{"formula": "MoCl5 adsorbed on Ru(0001)-(2×2)-O with 0.25 ML O in hcp hollows", "case": "coverage 0.99 per nm², reacted: split into MoCl4 (on Ru) and Cl (on Ru), 1 Mo-Cl bond opened", "xc": "vdW-DF2", "remark": "not checked against measurements; other products may be lower", "E_ads for reactive adsorption from the gas phase (negative if exothermic) [eV]": -3.05}
{"formula": "ClF3 adsorbed on chlorinated rutile TiO2(110) with 2.6 terminal and 2.6 bridging Cl per nm²", "case": "coverage 0.87 per nm², reacted: split into F2Cl (on Cl) and F (on Ti), 1 Cl-F bond opened", "xc": "ωB97M-V//r2SCAN+rVV10", "remark": "not checked against measurements; depends on the slab's thickness; other products may be lower", "E_ads for reactive adsorption from the gas phase (negative if exothermic) [eV]": -1.48}
{"formula": "Si2Cl6-adsorbed hydroxylated m-HfO2 (-111) surface, 2.3 bridging and 2.3 terminal OH groups/nm²", "case": "coverage 0.76 per nm², reacted: split into Si2Cl5 (on Hf and O) and Cl (on Hf), 1 Si-Cl bond opened", "xc": "rev-vdW-DF2//r2SCAN+rVV10", "remark": "not checked against measurements; other products may be lower", "E_ads for reactive adsorption from the gas phase (negative if exothermic) [eV]": -2.38}
{"formula": "HfCp(NMe2)3 adsorbed on α-quartz SiO2(0001) with 9.7 geminal silanols per nm²", "case": "coverage 0.70 per nm², reacted: HfC11H25N3 (with H2 from the surface, on O)", "xc": "r2SCAN+rVV10", "remark": "this method missed its lab check; other products may be lower", "E_ads for reactive adsorption from the gas phase (negative if exothermic) [eV]": -2.13}
{"formula": "CoCp2 adsorbed on bare AlN(10-10)", "case": "coverage 1.08 per nm², reacted: split into CoC10H8 (on Al and N) and 2 × H (on N), 3 Co-C and 2 C-H bonds opened", "xc": "ωB97M-V//r2SCAN+rVV10", "remark": "not checked against measurements; other products may be lower", "E_ads for reactive adsorption from the gas phase (negative if exothermic) [eV]": -3.53}
{"formula": "SiCl4 on the GaN(10-10) surface, terminated by F on the outermost Ga and H on the outermost N, one per atom", "case": "coverage 1.01 per nm², reacted: split into SiFCl3 (with F from the surface, unbound) and Cl (on Ga), 1 Si-Cl bond opened", "xc": "HSE06-D3//r2SCAN+rVV10", "remark": "not checked against measurements; other products may be lower", "E_ads for reactive adsorption from the gas phase (negative if exothermic) [eV]": -1.50}
{"formula": "SiH2Cl2 on the 2×1 Ge(100) surface, each dimer half OH- and half H-terminated, with the OH ends all on one side of the row", "case": "coverage 0.78 per nm², reacted: split into SiOH2Cl2 (with OH from the surface, unbound) and H (on Ge), 1 Si-H bond opened", "xc": "rev-vdW-DF2//r2SCAN+rVV10", "remark": "not checked against measurements; other products may be lower", "E_ads for reactive adsorption from the gas phase (negative if exothermic) [eV]": -1.46}
{"formula": "AlMe2Cl adsorbed on GaAs(110), with one OH on each top Ga and one H on each top As", "case": "coverage 0.74 per nm², reacted: AlC2H8OCl (with H2O from the surface, on Ga)", "xc": "HSE06-D3//r2SCAN+rVV10", "remark": "not checked against measurements; counts from the monomer, though the vapour can be largely dimers; the surface is metastable, as it has a lower form; other products may be lower", "E_ads for reactive adsorption from the gas phase (negative if exothermic) [eV]": -2.24}